Simulation summary

When gaseous MoCl5(OSiMe3)⁻ (doublet, anion of: pentachloro(trimethylsiloxo)molybdenum) is calculated with ωB97X-D3(BJ), the q_Hirshfeld(Mo) is 0.69 e, the lowest net atomic charge on Cl from Hirshfeld population analysis is -0.31 e, the maximum Hirshfeld partial charge among the Cl atoms is -0.27 e, the Hirshfeld charge on the OSiMe3 ligand is -0.20 e, the Hirshfeld spin density on Mo is 0.81 and the lowest integrated spin density on a single Cl atom (Hirshfeld partitioning) is -0.01.